Simulation summary

optPBE-vdW predicts that a neutral O vacancy defect in tetragonal Mg2BiO4 (space group I4_1/amd) (calculated in a cell of 28 atoms) has a density of electronic states g(E) within roughly 0.4 eV on either side of the Fermi level of 0.201 states/eV per atom.
HISS predicts that the (010) surface of BaAg2Te2 (space group Pnma) (4.6 Å film) has a computed bandgap energy of 2.46 eV.